According to one-shot HSE06 on r²SCAN+rVV10 orbitals and geometries, an isolated slab with 8 metal-atom layers built from bulk P42/nmc ZrO2 in the (100) orientation (orientation given for a 3.6 × 3.6 × 5.2 Å bulk cell, 2×1 slab cell, adsorbate-free) (remark: not checked against measurements; it may have no barrier to the lower form; only metastable) has a surface energy (mean of both faces) of 1.6 J m-2 and an energy difference E − E_m (m: bulk monoclinic P21/c phase) of 550.8 meV per cation. At the DFT-LDA level, orthorhombic Pca2₁ Hf0.5Zr0.5O2 ((101)-oriented film at +1% epitaxial strain, biaxial, one Hf16Zr16O64 special quasirandom structure, uniform switching through the t-phase) (remark: the same calculation in r2SCAN+rVV10 missed its lab check; real films switch at far lower fields) shows an intrinsic coercive field from max. dE/dP along the path, forward switching of 13.6 MV/cm and an intrinsic coercive field for backward switching, from the steepest slope of the energy path of 13.7 MV/cm. According to RPBE, Ni substituting for Si at the tetragonal MoSi2(110)/Ti-terminated TiN(111) coincidence interface (one impurity atom per 0.71 nm², near-coincidence match of 4:9 surface cells, in-plane rotation 0.1°, misfit accommodated by straining TiN 0.9% and 0.6%) (remark: the same calculation in r2SCAN missed its lab check; an idealized interface, with no sites tried inside the TiN; the conductor would break within itself first) has a Rice-Wang ΔW_sep per solute, solute retained on the cleaved TiN surface (< 0 embrittling) of 0.39 eV. According to hybrid DFT (HSE06), interstitial H in amorphous In-Ga-Sn-Zn oxide (In:Ga:Sn:Zn = 2:1:1:2) (remark: a learned potential made the glass; not checked against measurements; the RPA puts such levels lower in energy; some of its traps are shallow in r2SCAN, and may ionise in a larger cell) has a standard deviation across samples of the thermodynamic (+1/-1) transition level, each charge state at its most stable site of 0.22 eV. At the ωB97M-V/SMD//B3LYP-D4 level, the aqueous cleavage of the Si-O bond of SiH(SiH3)2-OH (a cluster model of silicon) by F⁻ (3 extra explicit H2O, [etchant] = 1 M, associative pathway) (remark: this method missed its lab check; rough, as its top isn't a saddle) shows a contribution of the gas-phase electronic energy to Δ‡G at T = 25 °C of -10.2 kJ mol⁻¹, a continuum solvation term of the activation Gibbs energy ΔG‡ at 25 °C of 33.9 kJ mol⁻¹, a ZPE part of the Gibbs barrier (25 °C) of 7.3 kJ mol⁻¹ and a thermal contribution to the activation enthalpy (excluding zero-point energy) at 25 °C of -2.5 kJ mol⁻¹. According to r²SCAN with semicore states, an O atom (bonded to 3 In at 2.06 to 2.09 Å) in amorphous indium-zinc oxide (2:1 In:Zn) (pristine structure from quench run 8) (remark: such values missed their lab check; a learned potential made the glass) has a ¹⁷O QCC (C_Q) of 5.16 MHz. According to DFT (r2SCAN), migration of the palladium interstitial in wurtzite zinc oxide (path: the lowest for long-range travel within one plane, charge +1) (remark: a rival form or path lies close; the supercell may bias an open shell's anisotropy; not checked against measurements) has a strain derivative of the migration barrier for biaxial strain in the (001) plane (tensile positive) of -50 meV/%, a smallest signed change in migration barrier per unit tensile strain over all orientations, uniaxial stress along [100] of -37 meV/% and a max. dE_m/dε over orientations (uniaxial stress ∥ [100], tensile ε > 0) of 33 meV/%. At the ωB97X-D3(BJ) level, the gas-phase reaction GaH(CH3)2 + H2 → GaH2(CH3) + CH4 shows an entropy of reaction at 298 K and 1 bar of 13.6 J/(mol K) and a ΔZPVE from reactants to products of 14.3 kJ mol⁻¹. At the hybrid DFT (HSE06) level, interstitially incorporated C close to where the SiO2 film meets the 4H-SiC(11-20) substrate (d = 6.3 Å into 4H-SiC (interface 2), q = +2: 1 C + 2 Si bonded, q = -2: 1 C + 3 Si bonded) (remark: one site in one model) shows a net spin magnetic moment in charge state -2 of 0.00 μB, a shortest interatomic distance from the C atom to a bonded neighbor, C, charge state -2 of 1.467 Å and a q_IAO(C), charge state -2 of -0.98 e. At the B3LYP-D4/C-PCM level, the wet-etch step in which H2O2 cleaves the Ga-N bond of GaCl2(H2O)-NHGa(OH)2(H2O), a cluster representing GaN, in water without breaking its own O-O bond (3 additional explicit water molecules, 1 M etchant, pathway in which the metal first binds the incoming group) (remark: this method missed its lab check; the metal has fewer neighbors than in many solids, so may react far more easily than its film; the metal may hold too few waters; ωB97M-V's barriers on metals are below measured ones; forms with a further bridge, which can be much lower, were left out) shows a Gibbs energy change at 25 °C on going from the structure at the foot of the ωB97M-V barrier to the one at its top of 72.1 kJ mol⁻¹. According to LAK + Landauer transport, Si at the Σ9 (114)[1-10] symmetric tilt boundary in face-centred cubic Cu (taking the place of copper atoms, 3.69 solute atoms per square nanometre) (remark: the same calculation in r2SCAN missed its lab check on pure metals' clean boundaries; a lower structure may exist; may not be converged) has a change in specific resistance relative to the clean grain boundary of 0.185 fΩ m², an area-normalized resistance of 0.307 fΩ m², a mean probability of electron backscattering at the interface of 25.8 % and an area-normalised Landauer conductance, G/A of 0.8388 ×10¹⁵ S/m². According to LC-ωPBE-D3(BJ)/SMD//B3LYP-D4, the aqueous cleavage of the Si-N bond of Si(NH2)(OH)2-NHSiH3 (a cluster model of silicon nitride) by HF with HCl (3 further explicit waters, etchant at 1 mol/L, its parts already together, associative path) (remark: this method missed its lab check) has a complexation free energy at 25 °C (reactant complex minus separated reactants) of -30.7 kJ mol⁻¹, a relative Gibbs energy of TS1 (Si-F bond forming and H transfer, 25 °C, separated reactants taken as zero) of -15.6 kJ mol⁻¹, a G(first intermediate, adduct) − G(separated reactants) at 25 °C of -46.5 kJ mol⁻¹, a second-intermediate free energy referenced to the free reactants (adduct, 25 °C) of -81.5 kJ mol⁻¹ and a Gibbs free energy change from the separated reactants to the product complex at 25 °C of -107.5 kJ mol⁻¹. According to rev-vdW-DF2, the band of the symmetric C-H stretch of CH2 bonded to C and Zn (one mode per cell) at the reacting site after the step Hf-O-H* + ZnEt2 → Hf-O-ZnEt* + C2H6 (earlier: HfCl4 binds at O-H and loses Cl as HCl, then H2O replaces the grafted group's Cl with OH, releasing HCl (three times)) on α-cristobalite SiO2(101) slab bearing 4.9 single silanols (≡Si-OH) per square nanometer of surface (1.6 nm² supercell) (remark: such values missed their lab check in r2SCAN+rVV10; the product may have lower forms) has a harmonic vibrational frequency of 2943 cm⁻¹. At the r²SCAN with semicore states level, the 48 In atoms in amorphous indium-gallium oxide (2:1 In:Ga) (pristine structure from quench run 5) (remark: such values missed their lab check, which had only other elements; a learned potential made the glass) shows a mean absolute ¹¹⁵In quadrupolar coupling constant C_Q over all sites of 208 MHz, a mean absolute ¹¹⁵In C_Q of the 15 InO5 sites of 201 MHz, a mean absolute ¹¹⁵In C_Q of the 29 InO6 sites of 211 MHz and a mean absolute ¹¹⁵In C_Q of the 3 InO7 sites of 170 MHz. According to ωB97M-V/SMD//B3LYP-D4, the aqueous cleavage of the Si-Si bond of Si(OH)-Si at a corner of a ten-atom cage cut from silicon and capped with H, as on a (111) face (a cluster model of silicon) by water (helped by H3PO4) (3 extra explicit H2O, [etchant] = 1 M, associative pathway) (remark: this method missed its lab check) has a complexation free energy at 25 °C (reactant complex minus separated reactants) of 9.8 kJ mol⁻¹, a relative Gibbs energy of TS1 (Si-O bond forming and H transfer, 25 °C, separated reactants taken as zero) of 90.0 kJ mol⁻¹, a G(first intermediate, adduct) − G(separated reactants) at 25 °C of 89.1 kJ mol⁻¹, a second-intermediate free energy referenced to the free reactants (bond broken, entering group bonded to the centre, 25 °C) of 102.6 kJ mol⁻¹ and a Gibbs free energy change from the separated reactants to the product complex at 25 °C of -52.1 kJ mol⁻¹. At the RPBE//rev-vdW-DF2 level, the reaction Ni(iPr-dad)2* → Ni(CH3CH(CH3)NCHCHNC(CH3)CH3)(iPr-dad)* + H* on Ni/Si-terminated NiSi(111) precovered with 3.9 I per nm² (1.54 nm² cell, iPr-dad: 1,4-diisopropyl-1,4-diazabutadiene) (remark: the reactant is unbound in this method, so this means little) shows an activation energy from the adsorbed reactant of 1.76 eV. According to r²SCAN+rVV10 with HSE06 band edges, Gd on Mg's site in Mg3CdTe4 [P-43m] (an ordered alloy) (remark: the carriers may be the host's own; a further charge may be stable; this method missed its lab check) has a highest stable charge state of 1 e. At the ωB97M-V//ωB97X-D3(BJ) level, the gas-phase reaction SiH3N(CH3)2 + PH3 → PH2SiH3 + HN(CH3)2 shows a ΔH_r(T = 298 K) of 33.9 kJ mol⁻¹, a Δ_rG(100 °C, 1 bar) of 28.8 kJ mol⁻¹, a Δ_rG(200 °C, 1 bar) of 27.2 kJ mol⁻¹, a Δ_rG(300 °C, 1 bar) of 25.6 kJ mol⁻¹ and a Δ_rG(400 °C, 1 bar) of 23.9 kJ mol⁻¹. According to r²SCAN on r²SCAN+rVV10 geometries, a free-standing (101) film of 6 cation layers cut from tetragonal (P42/nmc) ZrO2 (indexed on a 3.6 × 3.6 × 5.2 Å cell, bare, doped with 2 In for Zr and 1 O vacancy per 45 Å² cell, dopants in the second cation layer) (remark: not checked against measurements) has an incorporation energy per In dopant from C-type In2O3, with monoclinic ZrO2 as by-product of 0.241 eV per In and a change in vacuum-level offset upon doping (face nearer the dopants minus far face) of -0.90 eV. According to hybrid DFT (HSE06), C on O's site next to Fe on Ga's site in β-Ga2O3 [C2/m] (charge +1, spin 2, on the Ga site with 6 O at a mean 2.00 Å and the O site with 3 Ga at a mean 1.87 Å, about Cs symmetry, nucleus: C with 1 O at 1.44 Å, 2 Ga at 1.99 Å and 1 Fe at 2.09 Å, part of the defect, 2.09 Å from the atom with the most spin) (remark: may be spin-contaminated) has a principal ¹³C hyperfine coupling constant of smallest magnitude of -0.85 MHz, a ¹³C hyperfine tensor eigenvalue with the second-largest absolute value of -1.61 MHz, a principal ¹³C hyperfine coupling constant of largest magnitude of -30.4 MHz and a core-polarization correction to the ¹³C Fermi-contact hyperfine coupling of 12.1 MHz. At the r²SCAN with a full core hole level, an O atom (of a hydroxyl; neighbours Ga at 2.00 Å (which has 5 O), In at 2.19 Å (5 O), In at 2.40 Å (6 O); H at 0.986 Å; 0.99 Å from the defect) at interstitial H (charge +1; as a hydroxyl; nearest metals Ga at 2.5 Å, In at 2.6 Å, Ga at 2.6 Å, In at 2.7 Å and In at 2.9 Å) in amorphous indium-gallium oxide (1:2 In:Ga) (remark: such values missed their lab check; a learned potential made the glass) shows a change in oxygen K-edge X-ray absorption onset energy from that of the same atom without the defect of 1.90 eV and an O K-edge XAS centroid shift vs. the same atom in the defect-free structure of 0.79 eV. According to rev-vdW-DF2, N2 on Si/Ti-terminated Ti5Si3(0001) (remark: the program warned about an electronic state) has a zero-point energy change on adsorption (ΔZPE) of 0.04 eV, a Bader charge on the adsorbate (net) of -1.85 e, a work-function difference between the surface with and without the adsorbate, one adsorbate per 1.44 nm² of 0.14 eV and a highest-frequency harmonic mode of the adsorbate of 1053 cm⁻¹. At the hybrid DFT (HSE06) level, a gallium vacancy near the interface of Al2SiO5 with the (0001) surface of GaN (GaN/Al2SiO5, Ga-polar (0001) GaN at interface 1, 6.1 Å into GaN, 4×N coordination, E_F at VBM of GaN, against α-Ga) (remark: one site in one model; the defect moves or rebonds away from this site; not converged with the cell's size; a hybrid's energy for a metal is a doubtful reference; not checked against measurements) shows a formation energy of the defect with charge q = +4 of 5.03 eV and a formation energy of the defect with charge q = +3 of 5.12 eV. According to r²SCAN molecular dynamics, the recoil ejection of Br from the surface of β-Si3N4(0001) with 6.0 NH2 and 6.0 NH per nm², then modified (NH2 replaced by Br: 0.7 per nm²) (Br atom 0.28 Å below the topmost atom, with 1 Br-Si bond to the surface, 6.064 eV recoil along the outward surface normal, 1.50 nm² cell, 0 K, single trajectory) has a maximum restoring force on the Br atom of 1.81 eV/Å, an upward displacement of the Br atom at maximum force of 0.71 Å, a polar ejection angle θ as the Br clears the surface of 6 degrees, a lateral KE of the ejected Br as it comes clear of 0.03 eV, a kinetic energy in the slab upon escape of the bromine atom of 0.24 eV and a greatest atomic displacement in the substrate at the instant the recoiling Br escapes of 0.30 Å.